When manganese zinc hydride (Mn$_2$ZnH) in I-4m2 is calculated with r2SCAN meta-GGA, the spin polarisation of the current is 46 %, the lowest plasma frequency of any direction is 3.66 eV, the highest plasma frequency of any direction is 5.66 eV, the resistivity times mean free path is 12.7 10⁻¹⁶ Ω m², the resistivity times mean free path, along the best axis is 10.4 10⁻¹⁶ Ω m² and the resistivity times mean free path, along the worst axis is 22.7 10⁻¹⁶ Ω m².
We ran r2SCAN meta-GGA on HgAl2Se4 in Fd-3m and found that its electronic permittivity by r2SCAN is 8.67.
When LaBiOS2 in P4/nmm is calculated with rev-vdW-DF2, the volume is 22.8 Å³ per atom.
When rubidium palladium silicide (RbPd$_4$Si$_4$) in I4/m is calculated with r2SCAN meta-GGA, the mean absorption of a small sphere in water from 700 to 1350 nm is 2.6 μm² per μm³ and the mean absorption of a small sphere in water from 400 to 700 nm is 9.2 μm² per μm³.
We ran r2SCAN meta-GGA on indium gallium selenide (InGaSe$_3$) in P6$_1$ and found that its net moment is 0.00 μB per atom.
When the Ba-Pb-Sn compound BaPbSn$_4$ in P6/mmm is calculated with DFT (PBEsol), the volume is 29.6 Å³ per atom.
When potassium tetrathiophosphate (K$_3$PS$_4$) in Pnma is calculated with r2SCAN+rVV10, the density is 2.18 g/cm³ and the cohesive energy is 3.52 eV/atom.
When Y$_2$Al$_2$O$_5$Cl$_2$ in I4/mmm is calculated with r2SCAN+D4, the density is 3.80 g/cm³.
We ran r2SCAN+rVV10 on tungsten molybdenum sulfide (WMoS$_4$) in Cm and found that its density is 6.21 g/cm³, its energy above competing phases is 175 meV/atom, its cohesive energy is 5.23 eV/atom and its states at Fermi level is 0.35 per eV per atom.
When Li2SrV2O7 in I4/mmm is calculated with r2SCAN meta-GGA, the density-of-states mass of the electrons is 1.39 mₑ, the electron mass in the lightest direction is 0.27 mₑ, the electrons' distance to the next band at their edge is 0.03 eV, the density-of-states mass of the holes is 4.98 mₑ, the hole mass in the lightest direction is 1.43 mₑ and the hole mass in the heaviest direction is 17.19 mₑ.
We ran DD-r2SCANH with spin-orbit coupling on cesium protactinium oxide (CsPaO$_3$) in Pm-3m and found that its excess of the least direct gap over the band gap by DD-r2SCANH is 0.40 eV.
We ran r2SCAN+rVV10 on VO$_2$(ClO$_2$) in P2$_1$ (remark: without LO-TO splitting) and found that its top optical phonon is 963 cm⁻¹.
When cesium silver oxide (CsAgO) in I4/mmm is calculated with r2SCAN+rVV10, the calculated band gap is 1.80 eV.
We ran r2SCAN+rVV10 on potassium lithium antimonide (KLi$_4$Sb$_4$) in Immm and found that its net moment is 0.00 μB per atom.
When tantalum dioxide (TaO$_2$) in I4$_1$/amd is calculated with r2SCAN+rVV10, the ratio of the second-greatest to the greatest of the three principal plasma energies is 1.
When the Zr-Hg compound ZrHg$_7$ in Fm-3m is calculated with r2SCAN meta-GGA, the volume is 23.2 Å³ per atom.